CaY2Ir9 (space group R-3m, No. 166) by r²SCAN => volume 18 Å³ per atom
Na2BiNi2O6 (space group C2/m) by r2SCAN+U => volume 12 Å³ per atom